| formula | space group | system | method | remark | min eig(Pij), elastic dipole tensor, q = -1, EF − E_VBM = 0 (positive for expansion) [eV] | middle eigenvalue of the elastic dipole tensor, charge state -1, EF at the valence band maximum (positive for lattice expansion) [eV] | elastic dipole tensor, max. principal value (q = -1, EF at VBM, > 0 for expansion) [eV] |
|---|---|---|---|---|---|---|---|
| monoclinic hafnium(IV) oxide | P21/c, #14 | Ca replacing Hf complexed with a Cu interstitial, in its lowest form at each charge | r2SCAN | not checked against measurements | 13.0 | 19.0 | 21.1 |